DFT results

Q: What does r²SCAN give for tetragonal LiMgInSn (P4mm, No. 99)?
A: The ρ(300 K) is 7.8 μΩ cm.

Task: estimate the GGA-PBEsol result for tetragonal RbRhP (P4/nmm, No. 129).
Answer: ρ(300 K) 28.4 μΩ cm

Q: What does GGA-PBEsol give for ScZr2ON2 (I4/mmm)?
A: The ρ(300 K) is 15.6 μΩ cm.

Q: What does r²SCAN give for hexagonal ScCuSn (P6<sub>3</sub>mc, No. 186)?
A: The ρ(300 K) is 21.2 μΩ cm.

Experiment gives Nb2CAs (P63/mmc) a resistivity of 130 μΩ cm (211 MAX phase, 300 K).
Q: What does r²SCAN give for Nb2CAs MAX phase (P63/mmc)?
A: The ρ(300 K) is 18.2 μΩ cm.

Task: estimate the r²SCAN result for orthorhombic NbVB<sub>2</sub> (Amm2, No. 38).
Answer: ρ(300 K) 12.2 μΩ cm

Task: estimate the GGA-PBEsol result for tetragonal YMgGa (P4/nmm, No. 129).
Answer: ρ(300 K) 49.3 μΩ cm

Task: estimate the r²SCAN result for tetragonal KCu<sub>2</sub>Te<sub>2</sub> (I4/mmm, No. 139).
Answer: ρ(300 K) 36.7 μΩ cm